| compound | case | theory | remark | areal density of N(film)–Rh(electrode) contacts [per nm²] | minimum d(N–Rh) across the interface (film N, electrode Rh) [angstrom] | average length of interfacial contacts between N atoms of the film and Rh atoms of the electrode [angstrom] | areal density of Sc(film)–Rh(electrode) contacts [per nm²] | minimum d(Sc–Rh) across the interface (film Sc, electrode Rh) [angstrom] | average length of interfacial contacts between Sc atoms of the film and Rh atoms of the electrode [angstrom] |
|---|---|---|---|---|---|---|---|---|---|
| parallel-plate capacitor of wurtzite-type Al0.67Sc0.33N(0001) with both Rh(110) plates grounded | 8 cation planes thick, ordered alloy with zigzag chains of the rarer cation, fcc Rh strained to fit the film, abrupt single-domain model, at the interface that the polarization points away from | r²SCAN+rVV10 | not checked against measurements; the electrode is strained by up to 5.0% | 9.6 | 1.99 | 2.08 | 10.9 | 2.69 | 3.11 |